Simulation summary

rhombohedral InAlO3 [R3c], carriers: electrons by PBEsol, with HSE06's band energies -> electron mobility from full matrix elements, along the best axis 240 cm²/(V s), electron mobility in the basal plane, where the crystal is tetragonal, trigonal or hexagonal 240 cm²/(V s), electron mobility along c 170 cm²/(V s), weighted electron mobility, the mobility times the density-of-states mass to the power 3/2 39 cm²/(V s), momentum relaxation time of electrons 41 fs, size of the Seebeck coefficient with 10¹⁸ electrons per cm³, by that model 300 μV/K
tetragonal TiW7 [P4/mmm] by Ziman's formula (on r2SCAN's electron-phonon coupling, with PBEsol's spin-orbit correction) -> rise of the phonon-limited resistivity with temperature at 300 K in r2SCAN, with any correction for spin-orbit coupling 0.377 % per K